{"compound": "In4Sb2STe8", "space_group": "C2/m", "method": "rVV10", "remark": "doubtful", "density of states within about 0.4 eV of the Fermi energy [states/eV per atom]": 0.251}
{"compound": "Co₂Al₅", "space_group": "P6₃/mmc", "method": "LAK", "density of states within about 0.4 eV of the Fermi energy [states/eV per atom]": 0.252}
{"compound": "Al₈Te₃Se₂S₃", "space_group": "P4mm", "system": "on the lattice of In8Te3Se2S3", "method": "PBE", "remark": "doubtful", "density of states within about 0.4 eV of the Fermi energy [states/eV per atom]": 0.309}
{"compound": "Co4Hf4Si7", "space_group": "I4/mmm", "system": "+2% uniaxial strain along [001], other dimensions held", "method": "LAK", "density of states within about 0.4 eV of the Fermi energy [states/eV per atom]": 0.404}
{"compound": "HfTiN2", "space_group": "C2/m", "system": "R-3m order", "method": "r²SCAN", "density of states within about 0.4 eV of the Fermi energy [states/eV per atom]": 0.390, "energy difference ΔE with respect to the C2/m ordered configuration [meV per atom]": 2.164}
{"compound": "WIrO₄", "space_group": "Pmmm", "system": "+1% uniaxial strain along [100]", "method": "PBE", "density of states within about 0.4 eV of the Fermi energy [states/eV per atom]": 0.483}
{"compound": "TaNb6P7", "space_group": "R-3m", "method": "PBE", "density of states within about 0.4 eV of the Fermi energy [states/eV per atom]": 0.712}
{"compound": "Ta3AlC2", "space_group": "P63/mmc", "system": "-1.5% biaxial strain in the (10-10) plane", "method": "optB88-vdW", "density of states within about 0.4 eV of the Fermi energy [states/eV per atom]": 0.201}